pristine Ru(0001), tetrakis(dimethylamido)hafnium adsorbed on a full inhibitor layer of 1-hexyne (bound by BuCCH → C6H9* + ½ H2; 6.3 per nm²), less one molecule per cell,, 1.57 nm² cell, gas at 10 Pa by transition-state theory on r²SCAN+rVV10 (remark: not checked against measurements; with estimated vibrations) -> base-10 logarithm of the equilibrium fractional coverage of the intact adsorbate at 250 °C, without reactions -10.3
intermediate in the aqueous oxidation of the Si-H bond of Si(SiH3)(CH3)(OH)-H (a cluster model of silicon with carbon) by HO2⁻, 3 further explicit waters, etchant at 1 mol/L, multistep oxidation; at this point: adduct by B3LYP-D4/C-PCM -> silicon–hydrogen separation along the bond to the leaving group 1.496 Å
Si-N cleavage reaction in the SiN_x wet etch by aqueous NH3 (model cluster Si(NHSiH3)2(OH)-NHSiH3), 3 further explicit waters, etchant at 1 mol/L, an alternative to the lowest path found, associative path by ωB97M-V/SMD//B3LYP-D4 (remark: this method missed its lab check; ωB97M-V's Si-N barriers are far below those from measured etch rates) -> effective activation Gibbs energy at 25 °C (maximum rise above the lowest preceding minimum, reactants included) 100.4 kJ/mol
amorphous oxide of Ga and Zn in the atomic ratio 1:2, O atom (bonded to 2 Ga and 2 Zn; 3.13 Å from the defect) at interstitial H (charge -1; as H on metal; nearest metals Ga at 1.5 Å, Zn at 2.2 Å, Zn at 2.3 Å, Zn at 2.9 Å and Zn at 3.4 Å) by LAK on r²SCAN geometries (remark: such values missed their lab check; a learned potential made the glass; usually not the lowest form at this charge) -> ¹⁷O QCC (C_Q) 2.49 MHz
ZrF4(-111) in the β phase, reaction Zr(hfac)3* + F* + Hhfac(g) → Zr(hfac)4* + HF(g) at a top Zr atom (originally bonded to 6 F), 1.80 nm² cell by r²SCAN+rVV10 (remark: not checked against measurements; a state may be metastable; crowded by its periodic images) -> energy change on ligand uptake 1.03 eV
monoclinic HfO2 [P2_1/c, No. 14], interstitial Fe atom (Fe_i), charge +3, spin 3/2, about Ci symmetry, nucleus: Hf with 7 O at 2.02 to 2.24 Å and 1 Fe at 2.59 Å, 2.59 Å from the atom with the most spin, mean of 2 alike by HSE06 (remark: hardly checked against measurements for such a metal; the isotropic part lacks core polarization) -> principal component of A(¹⁷⁷Hf) with the smallest absolute value -1.87 MHz, intermediate-magnitude principal value of the ¹⁷⁷Hf hyperfine tensor -2.12 MHz, ¹⁷⁷Hf HFC principal value Aii (greatest in magnitude) -2.55 MHz
β-Si3N4(0001) with 6.0 NH2 and 6.0 NH per nm², surface N atom (bonded to 2 H and Si, and to C of the adsorbate; donating an H bond to N; 0.1 Å above the adsorbate-free surface's top heavy atom) beside intact adsorbed CH2, coverage 0.67 per nm² by r²SCAN+rVV10 (remark: at best metastable, as a reacted form is lower) -> N-H bond distance 1.02 Å, N-Si bond distance 1.82 Å, interatomic distance of the N-C bond (substrate to adsorbate) 1.54 Å, H···N distance of the donated hydrogen bond 2.11 Å
pristine W(110), reaction [C2H3O2]* + WCl5 → Cl* + [C2H3O2]WCl4* at a full inhibitor layer of acetic acid (bound by AcOH → C2H3O2* + ½ H2; 7.4 per nm²), less one molecule per cell,, 1.48 nm² cell by r²SCAN+rVV10 (remark: not checked against measurements; a structure isn't fully relaxed; from a constrained structure, not a true saddle; the true top may be higher) -> ΔETS (vs. separated reactants) 0.67 eV
InGaZnO4 (amorphous), Zn atom (bonded to 5 O; 3.95 Å from the defect) at an O vacancy holding one H (charge -1; as H on metal; the missing O was bonded to 1 In, 1 Ga and 2 Zn; nearest metals Ga at 1.7 Å, Zn at 2.0 Å, Zn at 2.4 Å, In at 3.1 Å and Ga at 3.2 Å) by LAK on r²SCAN geometries (remark: such values missed their lab check; a learned potential made the glass; it may ionize in a larger cell; metals trap two of the electrons, and in HSE06 such forms are almost never as stable as charge +1) -> ⁶⁷Zn quadrupolar coupling constant C_Q 15.9 MHz
alpha-quartz SiO2 [P3221], Br on O's site, net spin 1 μB at charge 0 and 0 μB at charge -1 by DD-r²SCAN + one-dimensional multiphonon theory with HSE06 coupling (remark: near or past the s-wave limit, so it only shows fast capture; such values missed their lab check badly, and real capture can be far faster) -> direct non-radiative multiphonon capture cross-section for electrons at 300 K, defect initially in charge state 0 2.4e-15 cm²
bare Ir(111) surface, intact adsorbed ZrCp(NMe2)3, coverage 0.98 per nm² by r²SCAN on r²SCAN+rVV10 geometries (remark: at best metastable, as a reacted form is lower) -> adsorbate-modified work function 3.38 eV
cation-codoped polar orthorhombic HfO2 containing Mg (6.25% of cation sites) and Ta (12.5% of cation sites), stress-free, one quasi-random Hf26Ta4Mg2O64 cell, single domain, axis 1 the long one and 3 along the polarization as counted from fluorite by r2SCAN (remark: not checked against measurements) -> piezoelectric tensor element e33 -1.42 C/m2, piezoelectric tensor element e31 -2.48 C/m2, piezoelectric tensor element e32 -1.60 C/m2, piezoelectric tensor element e15 -0.37 C/m2, piezoelectric tensor element e24 0.58 C/m2
unsaturated bond on a Ga atom bonded to three N atoms, close to the interface of Al2O3 on Al0.25Ga0.75N(0001), 0.9 Å into the Al0.25Ga0.75N from interface 1, the Ga face, (0001), of Al0.25Ga0.75N against Al2O3, total charge 0, reaction: Ga• + HF → Ga-F + H by r2SCAN (remark: one path at one site in one model; the released atom ends up bonded, not free; not checked against measurements) -> ETS relative to neutral DB + HF(g) 1.02 eV, relative energy of the final state (zero: separated neutral dangling bond and HF gas molecule) 0.39 eV, reaction energy for infinitely separated reactants and products 0.35 eV
MoN [Pnma, No. 62], H bound to the N vacancy, H next to 6 Mo by PBEsol on rescaled r²SCAN geometries (remark: not checked against measurements) -> binding energy of interstitial hydrogen to the vacancy excluding ZPE (positive for attraction) 2.49 eV, H–vacancy binding energy (relative to interstitial H, positive for attraction, with r2SCAN ZPE correction) 2.61 eV
the aqueous oxidation of the Ge-H bond of GeH(GeH3)2-H (a cluster model of germanium) by H2O2, 6 further explicit waters, etchant at 1 mol/L, one-step oxidation by ωB97M-V/SMD//B3LYP-D4 (remark: this method missed its lab check) -> relative Gibbs energy of the pre-reactive complex (25 °C, separated reactants as zero) 25.3 kJ/mol, free energy of the product complex with respect to the isolated reactants at 25 °C -335.5 kJ/mol
wurtzite AlN with 8.33% B and 8.33% Y on the cation sublattice, stress-free, one quasi-random Al40B4Y4N48 cell, single domain by PBEsol (remark: not checked against measurements) -> piezoelectric tensor element e33 1.84 C/m2, piezoelectric tensor element e31 -0.29 C/m2, piezoelectric tensor element e15 -0.30 C/m2, e31,f -0.98 C/m2